Q: What does PET-OMat-S (machine-learned potential) give for tetragonal Ca2HSb (P4/nmm)?
A: The single-crystal elastic constant C44 is 24.56 GPa, the Poisson's ratio from the Hill-averaged bulk and shear moduli is 0.205, the longitudinal acoustic velocity (polycrystalline average) is 4.710 km/s, the shear sound speed (polycrystalline) is 2.869 km/s and the Debye temperature ΘD from the average sound velocity is 331.4 K.

Q: What does MACE-MPA-0 (machine-learned potential) give for PdSe (P63/mmc)?
A: The single-crystal elastic constant C44 is 5.94 GPa and the Poisson's ratio from the Hill-averaged bulk and shear moduli is 0.468.

Q: What does SevenNet-0 (machine-learned potential) give for tetragonal BaCu2F2S2Sr (P4mm)?
A: The single-crystal elastic constant C44 is 28.04 GPa, the Poisson's ratio from the Hill-averaged bulk and shear moduli is 0.328, the longitudinal acoustic velocity (polycrystalline average) is 4.206 km/s, the shear sound speed (polycrystalline) is 2.130 km/s and the Debye temperature ΘD from the average sound velocity is 269.8 K.

Q: What does SevenNet-0 (machine-learned potential) give for UPdGe (P-62m)?
A: The single-crystal elastic constant C44 is 28.46 GPa, the Poisson's ratio from the Hill-averaged bulk and shear moduli is 0.428, the longitudinal acoustic velocity (polycrystalline average) is 3.257 km/s, the shear sound speed (polycrystalline) is 1.158 km/s and the Debye temperature ΘD from the average sound velocity is 145.2 K.

Q: What does PET-OMat-S (machine-learned potential) give for rhombohedral AlCo4GeMn2 (R-3m)?
A: The single-crystal elastic constant C44 is 90.52 GPa, the Poisson's ratio from the Hill-averaged bulk and shear moduli is 0.292, the longitudinal acoustic velocity (polycrystalline average) is 6.674 km/s, the shear sound speed (polycrystalline) is 3.618 km/s and the Debye temperature ΘD from the average sound velocity is 530.2 K.

Q: What does MACE-MPA-0+D3(BJ) (machine-learned potential) give for rhombohedral Cd2Mg2S3Te (R3m)?
A: The single-crystal elastic constant C44 is 8.74 GPa, the Poisson's ratio from the Hill-averaged bulk and shear moduli is 0.385, the longitudinal acoustic velocity (polycrystalline average) is 4.085 km/s, the shear sound speed (polycrystalline) is 1.764 km/s and the Debye temperature ΘD from the average sound velocity is 199.2 K.

Q: What does SevenNet-l3i5 (machine-learned potential) give for hexagonal Bi2CoHf3Zr3 (P-62m)?
A: The single-crystal elastic constant C44 is 44.33 GPa, the Poisson's ratio from the Hill-averaged bulk and shear moduli is 0.371, the longitudinal acoustic velocity (polycrystalline average) is 3.794 km/s, the shear sound speed (polycrystalline) is 1.717 km/s and the Debye temperature ΘD from the average sound velocity is 205.7 K.

Q: What does MACE-MPA-0+D3(BJ) (machine-learned potential) give for trigonal Br2ClRb3 (P-3m1) (lattice fixed to that of Cs3ClBr2)?
A: The single-crystal elastic constant C44 is 5.40 GPa, the Poisson's ratio from the Hill-averaged bulk and shear moduli is 0.188, the longitudinal acoustic velocity (polycrystalline average) is 2.216 km/s, the shear sound speed (polycrystalline) is 1.374 km/s and the Debye temperature ΘD from the average sound velocity is 126.6 K.

Task: estimate the SevenNet-0 (machine-learned potential) result for tetragonal RuTi4 (I4/m).
Answer: single-crystal elastic constant C44 31.79 GPa, Poisson's ratio from the Hill-averaged bulk and shear moduli 0.414, longitudinal acoustic velocity (polycrystalline average) 5.214 km/s, shear sound speed (polycrystalline) 2.001 km/s and Debye temperature ΘD from the average sound velocity 267.4 K

Task: estimate the GGA-PBEsol result for cubic CCo3Rh (Pm-3m) (lattice fixed to that of RhCo3N).
Answer: single-crystal elastic constant C44 71.60 GPa, maximum local spin moment 1.262 μ_B, Poisson's ratio from the Hill-averaged bulk and shear moduli 0.312, longitudinal acoustic velocity (polycrystalline average) 5.905 km/s, shear sound speed (polycrystalline) 3.088 km/s and Debye temperature ΘD from the average sound velocity 471.6 K

Q: What does GGA-PBEsol give for MoNi2Si2 (I4/mmm)?
A: The single-crystal elastic constant C44 is 80.37 GPa and the Poisson's ratio from the Hill-averaged bulk and shear moduli is 0.393.

Task: estimate the MACE-MPA-0 (machine-learned potential) result for Hf4SnBN4 (I4/m).
Answer: single-crystal elastic constant C44 85.03 GPa, Poisson's ratio from the Hill-averaged bulk and shear moduli 0.278, longitudinal acoustic velocity (polycrystalline average) 4.818 km/s, shear sound speed (polycrystalline) 2.670 km/s and Debye temperature ΘD from the average sound velocity 381.4 K